First-principles data

According to GGA-PBE, CoNiGeSi in P21/m (1 + 1 superlattice) has a Ni–neighbour distance averaged over the 10 closest atoms of 2.570 Å and a Co–neighbour distance averaged over the 10 closest atoms of 2.510 Å.
According to GGA-PBE, Pt2NiPdGe4 in P21 (superlattice with 2/2 periodicity) has a Ni–neighbour distance averaged over the 10 closest atoms of 2.705 Å and a Pd–neighbour distance averaged over the 10 closest atoms of 2.750 Å.